| Formula | Symmetry | System | Functional | Remark | Result |
|---|---|---|---|---|---|
| GaInS2 | - | 2D slab | HSE06 | doubtful | electron affinity 4.00 eV |
| Zn2CuMgO4 | Cm | - | PBEsol | - | volume 11.7 Å³/atom |
| AgMo | R-3m | - | LDA | - | volume 15.5 Å³/atom |
| ZrGeO4 | P2/c | - | PBEsol | - | mean electron effective mass 1.58 m_e |
| In5GaSb6 | C2/m | at 2 GPa | MACE-MPA-0 (machine-learned potential) | - | volume 26.8 Å³/atom |
| TiRb4Se4 | P-43m | - | PET-OMAD-S (machine-learned potential) | without LO-TO splitting | highest zone-center phonon frequency 326 cm-1 |
| ZrSe2 | - | 2D slab, uniaxially strained in-plane by +6%, normal to a shortest lattice vector, remaining dimensions unchanged | r²SCAN | - | ionization energy 5.94 eV |
| ZnHgMgS3 | P3m1 | -0.8% (0001) biaxial strain | MACE-MPA-0 (machine-learned potential) | - | energy relative to the unstrained cell 0.919 meV/atom; mean in-plane stress, positive in tension -0.788 GPa |
| rock salt TiN | - | - | PBE | without LO-TO splitting | highest zone-center phonon frequency 506 cm-1 |
| Hg2SeS | P-4m2 | -2.4% biaxial strain in the (100) plane | LDA | - | energy relative to the unstrained cell 7.899 meV/atom; mean in-plane stress, positive in tension -1.975 GPa |
| Al6Te3SeS2 | - | sheet | LDA | doubtful | ionization energy 5.68 eV |
| V2Hf2TaN5 | R3m | at 4 GPa | PBE | - | density of states within about 0.2 eV of the Fermi level 0.618 states/eV per atom |
| CuK2As | Cmcm | - | r2SCAN+D3(BJ) | - | mean electron effective mass 0.35 m_e |
| Ti3Zr2N5 | R-3m | +3% (0001) biaxial strain, out-of-plane dimension fixed | PBEsol | - | computed band gap 0.00 eV |
| WTi3Si8 | Amm2 | - | SCAN | - | density of states within about 0.4 eV of the Fermi level 0.451 states/eV per atom |
| Mo3CoPt2Si3 | P3m1 | - | PET-OMat-S (machine-learned potential) | - | formation energy -0.14 eV/atom |